Simulation summary

At the r2SCAN+rVV10 level, C₁₄H₁₀ClN₃S₂ (No. 4) shows a per-atom electron population of the occupied C(2p) states of 2.7, a VBM-referenced center of mass of the occupied C 2p partial DOS of -5.08 eV, a per-atom electron population of the occupied H(1s) states of 0.7, a VBM-referenced center of mass of the occupied H 1s partial DOS of -6.09 eV, a per-atom electron population of the occupied N(2p) states of 3.4 and a VBM-referenced center of mass of the occupied N 2p partial DOS of -3.93 eV.